Calculated properties

the gas-phase silylation TiCl4 + SiH4 → Ti(SiH3)Cl3 + HCl
functional: ωB97X-D3(BJ)
Ti-Si bond length in the first product (bond formed by the reaction): 2.51 Å
MBO of the newly formed Ti–Si bond in product 1: 0.97
Hirshfeld partial charge on the Ti atom of the first product: 0.35 e
r_H–Cl (new bond in product 2): 1.28 Å
Mayer bond order of the new H-Cl bond in the second product: 0.99